Computed values

We ran HSE06 (partly with r²SCAN force constants) + T-matrix and Boltzmann transport on a substitutional Sn impurity at the Al site in alpha-Al2O3 (charge +1, no free-carrier scattering, 1e20 defects/cm³, averaged over directions) (remark: the same calculation in r2SCAN missed its lab check on dopants that give free carriers; the defect's scattering is probably a little low) and found that its 300 K lattice thermal conductivity with phonon MFPs boundary-limited to 20 nm is 10.8 W/mK, its 300 K lattice thermal conductivity with phonon MFPs boundary-limited to 100 nm is 16.5 W/mK and its 300 K lattice thermal conductivity with phonon MFPs boundary-limited to 1000 nm is 23.4 W/mK.